First-principles data

Task: estimate the PBEsol on r²SCAN+rVV10 geometries result for a free-standing (-111) film of 6 cation layers cut from monoclinic (P21/c) ZrO2 (bare, doped with 1 Hf for Zr per 44 Å² cell, dopants in the second cation layer) (remark: the same calculation in r2SCAN+rVV10 missed its lab check).
Answer: segregation energy from the film's middle (negative if favorable) -0.002 eV per Hf